## Sn0.6La0.4O1.8 deposited on 4H-SiC
r2SCAN with hybrid band edges results
remark: a learned potential made the glass
VBO (4H-SiC − Sn0.6La0.4O1.8): 1.931 eV

## crystalline Zr3MoN4/HfO2
r2SCAN with HSE06 band edges results
remark: a learned potential made the glass; doubtful
p-type Schottky barrier height: 4.388 eV

## largely disordered La3Ir/ZrO2, with 7 interfacial O atoms per nm²
r2SCAN with HSE06 band edges results
remark: a learned potential made the glass; doubtful
p-type Schottky barrier height: 4.402 eV

## crystalline Hf3Mo/ZrO2, with 7 interfacial O atoms per nm²
r2SCAN with HSE06 band edges results
remark: a learned potential made the glass; doubtful
p-type Schottky barrier height: 4.307 eV

## crystalline Ru3Pb/ZrO2
r2SCAN with HSE06 band edges results
remark: a learned potential made the glass; doubtful
p-type Schottky barrier height: 3.467 eV

## HfN0.52O1.22 deposited on GaN
r2SCAN with hybrid band edges results
remark: a learned potential made the glass
VBO (GaN − HfN0.52O1.22): 0.183 eV

## Ga0.9Sr0.1O1.45 deposited on GaN
r2SCAN with hybrid band edges results
remark: a learned potential made the glass
VBO (GaN − Ga0.9Sr0.1O1.45): 1.127 eV

## NiPb/ZrO2
r2SCAN with HSE06 band edges results
remark: a learned potential made the glass; doubtful
p-type Schottky barrier height: 3.708 eV

## largely disordered BaHf/HfSiO4
r2SCAN with HSE06 band edges results
remark: a learned potential made the glass; doubtful
p-type Schottky barrier height: 5.245 eV

## crystalline Ti3AlN4 on amorphous HfSiO4 with 7 O/nm² between them
r2SCAN with HSE06 band edges results
remark: a learned potential made the glass; doubtful
p-type Schottky barrier height: 2.973 eV

## Cd3Ru/ZrO2
r2SCAN with HSE06 band edges results
remark: a learned potential made the glass; doubtful
p-type Schottky barrier height: 4.075 eV

## largely disordered AlPd/ZrO2, with 2 interfacial O atoms per nm²
r2SCAN with HSE06 band edges results
remark: a learned potential made the glass; doubtful
p-type Schottky barrier height: 3.958 eV